{"compound": "gas-phase reaction SiH2Me2 → SiHMe2 + H", "method": "ωB97M(2)//PBE0-D3(BJ)", "bond dissociation enthalpy at 298 K [kJ mol⁻¹]": 393.8}
{"compound": "β-Si3N4", "space_group": "P6_3/m", "system": "nitrogen antisite on the silicon site (NSi), Cs-symmetric defect, net charge +1", "method": "PBEsol at r2SCAN's lattice", "interatomic distance d_N–N from the defect N, averaged over 4 adjacent N atoms [angstrom]": 1.515}
{"compound": "free-standing rock-salt (Fm-3m) AlN(100) slab with 5 cation layers", "system": "without adsorbed species", "method": "r2SCAN+rVV10", "remark": "not checked against measurements; the k-mesh can miss a band edge", "bulk-referenced electron affinity (average of the two surfaces) [eV]": -0.73}
{"compound": "AlSb (aluminum antimonide)", "space_group": "F-43m", "system": "aluminum-site iron (FeAl)", "method": "DD-RSH-CAM", "remark": "this method missed its lab check", "highest stable charge q [e]": 0.00, "lowest stable defect charge state [e]": -1}
{"compound": "monoclinic HfO2", "space_group": "P21/c", "system": "Co on Hf's site, in its lowest form at each charge", "method": "r²SCAN", "remark": "not checked against measurements", "(2−/−) charge transition level above the VBM [eV]": 1.79, "pressure coefficient of the energy separation from the VBM up to the (-1/-2) level [meV/GPa]": 27, "pressure coefficient of EC − ε(-1/-2) [meV/GPa]": -21}
{"compound": "gas-phase reaction TeH(tBu) → TeH2 + Me2C=CH2", "method": "PBE0-D3(BJ)", "imaginary frequency of the transition state (absolute value) [cm-1]": 194, "C···H separation in the TS structure for the bond undergoing scission [angstrom]": 1.147, "Te···C separation in the TS structure for the bond undergoing scission [angstrom]": 3.546, "TS Te-H bond distance (bond being made) [angstrom]": 2.329}
{"compound": "a-InZnO (In:Zn = 1:5)", "system": "O atom (bonded to 4 Zn; 2.98 Å from the defect) at interstitial H (charge +1; as a hydroxyl; nearest metals Zn at 2.5 Å, Zn at 2.5 Å, Zn at 2.6 Å, Zn at 2.7 Å and Zn at 2.8 Å)", "method": "LAK on r2SCAN geometries", "remark": "such values missed their lab check; a learned potential made the glass; includes a lasting rearrangement of the glass; the sign means little, as η is near 1", "¹⁷O NMR quadrupolar coupling parameter C_Q [MHz]": 1.78}
{"compound": "wurtzite Al0.83Sc0.17N with In on 8.33% of the cation sites", "system": "stress-free, one quasi-random Al36Sc8In4N48 cell", "method": "HSE06", "remark": "the same calculation in r2SCAN+rVV10 missed its lab check", "εxx^∞ (x ⊥ c)": 4.60, "electronic dielectric constant along [0001]": 4.81}
{"compound": "gas-phase ion-pair formation e⁻ + PH(NHMe)2 → PH(NHMe)⁻ + NHMe⁺ (rearranged) + e⁻", "method": "B2GP-PLYP-D3(BJ)//ωB97X-D3(BJ)", "remark": "not checked against measurements", "thermochemical onset at 0 K [eV]": 8.47}
{"compound": "amorphous multicomponent oxide with In, Ga and Zn cations in a mole ratio of 4:1:1", "system": "O atom (bonded to 3 In and 1 Zn; 3.22 Å from the defect) at interstitial H (charge +1; as a hydroxyl; nearest metals Ga at 2.4 Å, In at 2.7 Å, In at 2.7 Å, Ga at 2.9 Å and Ga at 3.1 Å)", "method": "HSE06 on r2SCAN geometries", "remark": "such values missed their lab check; a learned potential made the glass", "¹⁷O NMR quadrupolar coupling parameter C_Q [MHz]": 3.20}
{"compound": "breaking of the Ta-O bond in a cluster model of Ta2O5, TaO(OH)2-OTaO(OH)2, on reaction with H2PO4⁻ in the aqueous phase", "system": "3 additional explicit waters, etchant concentration 1 mol/L, via initial coordination of the entering group to the metal", "method": "LC-ωPBE-D3(BJ)/SMD//B3LYP-D4", "remark": "this method missed its lab check; includes the metal's uptake of water; the metal may hold too few waters; forms with a further bridge, which can be much lower, were left out", "G(reactant complex) − G(separated reactants) at 25 °C [kJ mol⁻¹]": -54.1, "G(TS1) − G(separated reactants) for Ta–O formation at 25 °C [kJ mol⁻¹]": -38.6, "G_rel of the 1st intermediate (intact bond, new metal-bound group other than H2O, T = 25 °C, referenced to separated reactants) [kJ mol⁻¹]": -101.0, "free energy of the hydrogen-transfer transition state TS2 with respect to the isolated reactants at 25 °C [kJ mol⁻¹]": -68.9, "G(INT2) − G(separated reactants) at 25 °C (bond intact, new non-aqua ligand on the metal) [kJ mol⁻¹]": -76.8, "ΔGPC relative to isolated reactants (T = 25 °C) [kJ mol⁻¹]": -45.4}
{"compound": "the gas-phase dissociative ionization e⁻ + AuBr3 → AuBr2⁺ (rearranged) + Br + 2 e⁻", "method": "B2GP-PLYP-D3(BJ)//ωB97X-D3(BJ)", "remark": "not checked against measurements; a ground state's spin is unsure", "thermochemical onset at 0 K [eV]": 11.21}
{"compound": "Si27C18O45H54 model of organosilicate glass (SiCOH) with a methyl-to-silicon ratio of 2:3", "system": "reaction Si-O + H2O → Si-OH + H-O of one molecule with one Si-O bond, r(Si–O) = 1.64 Å, θ(Si–O–Si) = 140°, one bond selected for low E_product, attacked Si CN = 3 (O) + 1 (C), leaving O CN = 2 (Si)", "method": "PBE0-D3(BJ) on r2SCAN+rVV10 geometries", "remark": "the same calculation in r2SCAN+rVV10 missed its lab check on reaction energies; the glass is a bond-switching model", "overall reaction energy from the free gas molecule and guest-free glass to the product (negative if downhill) [eV]": -0.41}
{"compound": "the Σ41 (338)[1-10] symmetric tilt grain boundary in bcc Nb", "method": "r²SCAN", "remark": "not checked against measurements; may depend on the cell's size", "separation energy [J/m2]": 4.17}
{"compound": "electron-impact cracking of Ta(OH)2 gas to Ta(OH)⁺ + OH + 2e⁻", "method": "B2GP-PLYP-D3(BJ)//ωB97X-D3(BJ)", "remark": "not checked against measurements; a ground state's spin is unsure; spin-contaminated", "thermochemical onset at 0 K [eV]": 12.73}
{"compound": "gaseous Ta(NMe2)4⁻", "system": "singlet, anion of: tetrakis(dimethylamido)tantalum", "method": "ωB97X-D3(BJ)", "remark": "the ion is at best metastable", "q_Hirshfeld(Ta) [e]": 0.34, "Hirshfeld charge on each NMe2 ligand [e]": -0.34}
{"compound": "wurtzite GaN", "space_group": "P6_3mc", "system": "interstitial calcium (Ca_i) diffusion, path: the lowest for long-range travel within one plane, charge +2", "method": "r²SCAN", "remark": "not checked against measurements", "migration barrier [eV]": 1.29, "pressure derivative of the migration barrier, dE_m/dP [Å^3]": 1.7, "dE_m/dε for in-plane biaxial strain, (001) plane (ε > 0 in tension) [meV/%]": 225, "minimum strain derivative of the migration barrier over orientations, uniaxial stress along [100] (tensile strain positive) [meV/%]": 75, "highest change in migration barrier per unit tensile strain over all orientations, uniaxial stress along [100] [meV/%]": 77}
{"compound": "Cl adsorbed on clean Pt(111), coverage 5.0 nm⁻²", "system": "0.80 nm² slab cell", "method": "r2SCAN+rVV10", "remark": "from a provisional projection; r2SCAN+rVV10's magnetism here may be an artefact", "average back-bond ICOHP to Pt before surface modification (bonds that stay intact, surface Pt that receives 1 added Cl) [eV]": -1.08, "post-modification mean ICOHP of surviving Pt-Pt back bonds at surface Pt bonded to 1 added Cl [eV]": -1.01}
{"compound": "Heusler LuPd2In", "system": "at the r2SCAN equilibrium geometry", "method": "LAK", "average carrier speed at the Fermi level [×10⁵ m/s]": 8.09}
{"compound": "reaction Ti(CH3)2Cp2* → Ti(CH2)(CH3)Cp2* + H* on Si-terminated TiSi(210) (axes b < c < a)", "method": "harmonic transition-state theory on rev-vdW-DF2", "remark": "this method missed its lab check on barriers; the barrier may be too low, as DFT didn't follow the whole path", "lg(k_fwd/s⁻¹) at 200 °C": 3.4, "lg(k_fwd/s⁻¹) at 300 °C": 5.0, "lg(k_fwd/s⁻¹) at 400 °C": 6.1, "log10 of the reverse rate coefficient in s⁻¹ per surface site at 300 °C, for unit coverages of the reacting species": 1.6, "log10 of the reactive sticking coefficient at 300 °C": -3.7}
{"compound": "4H-SiC", "system": "complex of the carbon self-interstitial and carbon-site boron (C_i–B_C), 4H polytype, charge 0, spin 1/2, on the quasi-cubic site of C, about Cs symmetry, nucleus: B with 1 C at 1.39 Å and 2 Si at 1.87 to 1.90 Å, part of the defect, 1.39 Å from the atom with the most spin", "method": "r2SCAN on HSE06 geometries", "remark": "this charge is never the stable one; in a test radical the isotropic part was over 25% off the all-electron value", "isotropic component of the boron-11 hyperfine interaction [MHz]": -13.3, "¹¹B anisotropic hyperfine constant b (A∥ = a + 2b) [MHz]": 7.08}
{"compound": "(101) surface of α-cristobalite SiO2 with a single-silanol density of 4.9 nm⁻²", "system": "N atom (in C10H24N3W; bonded to 2 C and W) of the adsorbed product of the step O-H* + W(NtBu)2(NMe2)2 → O-W(NtBu)2(NMe2)* + HNMe2, 0.61 nm⁻² coverage", "method": "r2SCAN ΔSCF on r2SCAN+rVV10 geometries", "remark": "its lab check passed, but had no case like this; the product may have lower forms", "nitrogen 1s ionisation energy referred to the adsorbate-free surface's vacuum level after calibration against a single measured line [eV]": 404.09}
{"compound": "reaction GaBr(g) + e⁻ → Ga⁺(g) + Br⁻(g) + e⁻", "method": "ωB97M-V//ωB97X-D3(BJ)", "remark": "not checked against measurements", "thermochemical onset at 0 K [eV]": 6.76}
{"compound": "the gas-phase dissociation WHCl3 → WCl3 + H", "method": "PBE0-D3(BJ)//ωB97X-D3(BJ)", "remark": "not checked against measurements", "bond dissociation energy at 0 K [eV]": 2.73}
{"compound": "transition state in the aqueous oxidation of the Si-Ge bond of SiH(GeH3)(SiH3)-GeH3 (a cluster model of SiGe) by peracetic acid", "system": "3 further explicit waters, etchant at 1 mol/L, one-step oxidation; at this point: Si-O forms, Ge-O forms, Si-Ge breaks, O-O breaks and H transfer", "method": "B3LYP-D4/C-PCM", "silicon–germanium separation along the bond to the leaving group [angstrom]": 2.486, "modulus of the imaginary frequency ωi [cm-1]": 503, "bond-forming Si–O distance [angstrom]": 1.829, "forming bond–leaving group bond angle [deg]": 74}
{"compound": "interstitial H2O (molecular or as 2 OH) in a-In-Ga-Zn-O with In:Ga:Zn = 5:1:6", "system": "at a site beside a void where it rests at charge 0 as two hydroxyls, with O bonded to Zn at 2.01 Å, Zn at 2.18 Å, In at 2.21 Å, and O bonded to Ga at 2.04 Å, In at 2.35 Å, Zn at 2.38 Å", "method": "DD-PBE0", "remark": "a learned potential made the glass; not checked against measurements, and a related check on crystals missed; one site in one model; includes a lasting rearrangement of the glass", "energy of the hydroxyl pair with respect to the undissociated molecule [eV]": -0.53}
{"compound": "SiGe model cluster GeH2(SiH3)-OH at the first transition state of its germanium–oxygen bond cleavage by HF in aqueous medium", "system": "3 further explicit waters, etchant at 1 mol/L, associative path; at this point: Ge-F forms and 4 H transfers", "method": "ωB97M-V/SMD//B3LYP-D4", "Ge-O Wiberg bond order (bond to the leaving group)": 0.52, "IAO-derived charge of the germanium center [e]": 0.66, "IAO partial charge of the leaving oxygen atom [e]": -0.88, "Ge-F Wiberg bond order (forming bond)": 0.25}
{"compound": "amorphous-phase GeO2", "system": "reaction Ge-O + H2O → Ge-OH + H-O of one molecule with one Ge-O bond, one typical bond, r = 1.75 Å, θ(Ge–O–Ge) = 132°, nearest neighbors of attacked Ge: 4 O, of leaving O: 2 Ge", "method": "r2SCAN on r2SCAN+rVV10 geometries", "remark": "the same calculation in r2SCAN+rVV10 missed its lab check on reaction energies; a learned potential made the glass; the attacked bond doesn't fully break", "overall reaction energy from the free gas molecule and guest-free glass to the product (negative if downhill) [eV]": 0.29}
{"compound": "wz-ZnO with a cation-site Ca concentration of 4.17%", "system": "zero pressure, one Zn46Ca2O48 SQS", "method": "r2SCAN+rVV10", "effective coordination number of zinc": 4.0, "mean Zn bond length [angstrom]": 1.969, "effective coordination number of calcium": 4.0, "mean Ca bond length [angstrom]": 2.191, "effective coordination number of oxygen": 3.9, "mean O bond length [angstrom]": 1.973}
{"compound": "the reaction SiHBr* → SiH* + Br* on Si/Ti-terminated C54-TiSi2(131) (axes a < b < c)", "method": "rev-vdW-DF2", "remark": "this method missed its lab check", "Ea from the adsorbed reactant [eV]": 0.04}
{"compound": "CH3N(C)CH2CN(CH)CH3* → CH3N(C)CH2C* + CH3NCH* on Ni(111)", "method": "harmonic transition-state theory on rev-vdW-DF2", "remark": "this method missed its lab check on barriers", "lg(k_fwd/s⁻¹) at 200 °C": 7.6, "lg(k_fwd/s⁻¹) at 300 °C": 8.6, "lg(k_fwd/s⁻¹) at 400 °C": 9.3, "log10 of the reverse rate coefficient in s⁻¹ per surface site at 300 °C, for unit coverages of the reacting species": 1.6}
{"compound": "the aqueous equilibrium [B(OH)3] + H4SiO4 ⇌ [B(H3SiO4)(OH)2] + H2O", "system": "ligand, in any protonation state: silicate", "method": "PBE0-D3(BJ)/SMD//B3LYP-D4 with no outer waters", "remark": "not checked against measurements, and ωB97M-V/SMD's mean absolute error on binding constants is 8.1 log units", "log K at 25 °C": -1.7}